LuNiZn4 (space group No. 216)
functional: r2SCAN
E_f: -0.2 eV/atom

MgLa2NbO6 (space group No. 148)
functional: LAK
remark: doubtful: it includes the strain energy of another functional's geometry
E_f: -3.3 eV/atom

BaHfAs2O8 (space group No. 164)
functional: SCAN
E_f: -2.5 eV/atom

SnCu2Zn3O6 (space group No. 157)
functional: BLYP
remark: doubtful: it includes the strain energy of another functional's geometry
E_f: -1.2 eV/atom

Zn3SSe2 (space group P3m1)
functional: HSE06
remark: doubtful: it includes the strain energy of another functional's geometry
E_f: -0.9 eV/atom

KSrSb (space group No. 194)
functional: PBEsol+D3
E_f: -0.8 eV/atom

Sc3Nb3Rh4In6 (space group No. 38)
functional: LDA
remark: doubtful: it includes the strain energy of another functional's geometry
E_f: -0.5 eV/atom

RbKHfCl6 (space group No. 82)
functional: PBEsol
E_f: -2.0 eV/atom